DFT results

F on O's site in a stack of orthorhombic Hf0.5Zr0.5O2 between TiN(111) electrodes, 1.1 Å from the electrode's outer plane at interface 1, at a site bonded to 3 Ti + 1 Zr, 6.3×10¹³ per cm² by HSE06 (remark: one site in one model; includes another atom's leaving its site; the oxide holds a little charge at the Fermi level; run without spin; only its sign was checked against measurements) → electron injection barrier shift (positive = EWF increase) 0.00 eV